First-principles data

compound  space group  case  theory  remark  result
Hf(NEtMe)4 adsorbed on hydroxylated α-Al2O3(0001), with 15.3 bridging OH per nm²  -  coverage 0.73 per nm², intact  ωB97M-V//r2SCAN+rVV10  not checked against measurements  ΔE$_{ads}$ (negative means binding) -1.21 eV
clean (110) surface of In$_{0.5}$Ga$_{0.5}$P  -  reaction Ga(CH3)3(g) → Ga(CH3)2* + CH3* (dissociative adsorption; Ga(CH3)2 goes to the P atom and CH3 to the Ga atom) at two bonded surface atoms (bare Ga and bare P), 1.36 nm² cell  HSE06-D3(BJ)//r2SCAN+rVV10  not checked against measurements; one random arrangement of the alloy  product energy referenced to the separated reactants -1.65 eV
trigonal PtBi$_2$  P31m  r2SCAN structure  HSE06 + Boltzmann transport with a constant mean free path  the same calculation in r2SCAN missed its lab check; without dispersion, so weakly bound layers or chains may lie too far apart  single-band carrier concentration at 295 K from the absolute value of the mean R$_H$ 0.855 ×10²² cm⁻³; ratio of Hall mobility to mean free path (in nm) at 295 K 2.46 cm²/Vs
reaction Ta(N(CH3)2)N* + H* → TaN* + HN(CH3)2* on N-terminated ε-TaN(10-11)  -  -  rev-vdW-DF2  this method puts whole depositions too far uphill  reaction energy E$_{rxn}$, non-interacting separate adsorbates 1.04 eV